## Ge(BF₄)₂ (space group C2/m)
r2SCAN+rVV10 results
remark: elastically unstable
crystal density: 3.40 g/cm^3

## Y₅MgIn₃ (space group P6₃/mcm)
r²SCAN results
dNN(Y–In): 3.11 angstrom
dNN(Y–Mg): 3.25 angstrom
minimum Y–Y interatomic distance: 3.32 angstrom

## ScCuSi2 (space group Cmcm)
r²SCAN results
dNN(Cu–Si): 2.23 angstrom
dNN(Sc–Si): 2.88 angstrom

## Li₆TlNbO₆ (space group R3̄m)
r²SCAN results
in-plane (ab) electron effective mass: 0.91 m_e
electron effective mass along the c axis: 1.8 m_e

## RbKSnSe₃ (space group P1̄)
r2SCAN+rVV10 results
mean Bader charge on rubidium atoms: 0.82 e
mean Bader charge on potassium atoms: 0.82 e
mean Bader charge on tin atoms: 1.25 e
mean Bader charge on selenium atoms: -0.96 e

## SrLaCrO₄ (space group I4mm)
r2SCAN+U shifted to the HSE06 gap results
direct absorption edge (α = 1 μm⁻¹): 4.47 eV
calculated absorption edge offset above Eg: 0.77 eV
direct absorption edge (α = 10 μm⁻¹): 5.30 eV
direct optical absorption coefficient α at λ = 589 nm: 0.00 per μm
ideal PCE at 0.5 μm absorber thickness (direct transitions only): 0.0 %

## TaOF₃ (space group P4₂/mnm)
r2SCAN+rVV10 results
CBM effective mass: 0.98 m_e

## marsturite (NaCaMn₃Si₅O₁₄(OH))
r2SCAN+U results
mean Na Bader volume: 7.8 Å3
mean Ca Bader volume: 11.7 Å3
mean Mn Bader volume: 10.2 Å3
mean H Bader volume: 1.1 Å3
mean Si Bader volume: 2.8 Å3
mean O Bader volume: 15.1 Å3

## NiRh₂Zn (space group P4/mmm)
r²SCAN results
Ni 3d orbital occupancy per atom: 8.6
band center ε_3d − EF of occupied Ni states: -2.17 eV
Rh 4d orbital occupancy per atom: 8.5
band center ε_4d − EF of occupied Rh states: -2.42 eV
Zn 3d orbital occupancy per atom: 10
band center ε_3d − EF of occupied Zn states: -6.83 eV

## Mn₃Fe₂Ti(PO₄)₆ (space group P1)
r2SCAN+U results
onset of opposite-spin states below the top of the valence band: 0.41 eV
opposite-spin conduction band edge above the CBM: 0.78 eV

## Y₃RuRh₂ (space group P4/mmm)
r²SCAN results
intraband plasma frequency: 5.03 eV
RMS Fermi velocity: 7.12 ×10⁵ m/s
bulk resistivity × electron mean free path: 14.6 ×10⁻¹⁶ Ω m²
ħω_p,min: 4.93 eV
ħω_p (max): 5.23 eV
figure of merit ρλ along the optimal transport axis: 14.3 ×10⁻¹⁶ Ω m²

## Sc₃Rh₂Ga (space group P4/mmm)
r²SCAN results
formation energy per atom: -0.9 eV per atom

## BiPaO₄ (space group I4₁/amd)
r²SCAN results
B/G: 3.06
longitudinal wave speed cL: 5.25 km/s
transverse acoustic velocity: 2.50 km/s
average sound velocity: 2.81 km/s
characteristic Debye temperature Θ: 351 K
minimal lattice thermal conductivity (k_min): 1.0 W/(m·K)

## Ca₃Zn₂In₂ (space group Cmmm)
r²SCAN results
perceptual lightness L*: 82
CIELAB red-green coordinate a*: 4
CIE 1976 b* coordinate: 5
C*: 6

## Zr₂RhAu (space group P4/mmm)
r²SCAN results
(ρλ)_max (worst transport axis): 35.7 ×10⁻¹⁶ Ω m²

## Pb₄PoS₃ (space group Amm2)
r2SCAN+rVV10 results
atomic volume: 29 Å^3/atom

## Ca₂Rh₄Sn₃Sb (space group P4̄m2)
r²SCAN results
unsigned quadrupole coupling constant (QCC) of Sb: 174 MHz
highest-frequency Sb NQR line: 52.1 MHz

## MnAu₆Ga (space group C2/m)
r²SCAN results
local magnetic moment on Mn: 4.33 μB

## PmErIn₂Te₄ (space group P2/m)
r2SCAN+rVV10 results
dNN(Er–Te): 3.07 angstrom
dNN(Pm–Te): 3.14 angstrom
dNN(In–Te): 3.34 angstrom

## SrAl (space group P6₃/mmc)
r2SCAN+rVV10 results
(ρλ)_max (worst transport axis): 90.0 ×10⁻¹⁶ Ω m²

## Y₂SbTe (space group R3m)
r2SCAN+rVV10 results
(ρλ)_max (worst transport axis): 56.8 ×10⁻¹⁶ Ω m²

## Cs4CdCl6 (space group R-3c)
HSE results
calculated direct band gap: 5.48 eV
calculated energy gap including spin-orbit interaction: 5.43 eV

## Y₂RhIrGa (space group Imm2)
r²SCAN results
mean Bader charge on yttrium atoms: 1.67 e
mean Bader charge on rhodium atoms: -1.43 e
mean Bader charge on iridium atoms: -1.90 e
mean Bader charge on gallium atoms: -0.02 e

## Na3Cr2PaTe6 (space group C2/m)
r2SCAN+rVV10 results
Cr 3d partial density of states at the Fermi level per eV per Cr atom: 0.51
Pa 6d partial density of states at the Fermi level per eV per Pa atom: 0.082
Pa 5f partial density of states at the Fermi level per eV per Pa atom: 1.48
Te 5s partial density of states at the Fermi level per eV per Te atom: 0.010
Te 5p partial density of states at the Fermi level per eV per Te atom: 0.14

## LaRu₂SnP (space group P4/nmm)
r²SCAN results
atomic volume: 19 Å^3/atom

## Ag2WS4 (space group I-42m)
r2SCAN+rVV10 shifted to the HSE06 gap results
refractive index for 589 nm light polarised normal to the c axis: 2.96
n (E ∥ c, λ = 589 nm): 2.94

## C₁₄H₁₀BrNO₂ (space group P1̄)
r2SCAN+rVV10 results
mean Bader charge on carbon atoms: 0.22 e
mean Bader charge on hydrogen atoms: 0.07 e
mean Bader charge on oxygen atoms: -1.19 e
mean Bader charge on nitrogen atoms: -1.27 e
mean Bader charge on bromine atoms: -0.06 e

## TiNbMo₂ (space group P4/mmm)
r²SCAN results
volume-specific absorption cross-section σ_abs/V of a small sphere in H₂O (400–700 nm): 12 μm²/μm³
volume-specific absorption cross-section σ_abs/V of a small sphere in H₂O (700–1350 nm): 3.9 μm²/μm³

## Cu(OH)F (space group P21/c)
r2SCAN+U+rVV10 results
unsigned quadrupole coupling constant (QCC) of O: 4.33 MHz
highest-frequency O NQR line: 1.29 MHz
Vzz at the H nucleus: 3.05 ×10²¹ V/m²
hydrogen electric field gradient (EFG) asymmetry parameter: 0.01
unsigned quadrupole coupling constant (QCC) of H: 0.211 MHz
highest-frequency H NQR line: 0.159 MHz

## NaGeTeO₅ (space group C2/c)
r²SCAN results
perceptual lightness L*: 35
CIELAB red-green coordinate a*: 1
CIE 1976 b* coordinate: -11
C*: 11

## Ba5V3O12F (space group P63/m)
r²SCAN results
F 2p orbital occupancy per atom: 5.8
occupied F 2p band centre relative to the VBM: -2.15 eV

## V₃Ru₄Ga (space group Pmmm)
r²SCAN results
density of states at the Fermi energy: 0.82 per eV per atom